DFT results

SrCaTi2O6 in I-42m was studied in r²SCAN (remark: doubtful: the cell and its end members may not have kept one structure), where its energy relative to the composition-weighted average of CaTiO3 and SrTiO3 in their I4/mcm forms equals 7.885 meV atom⁻¹.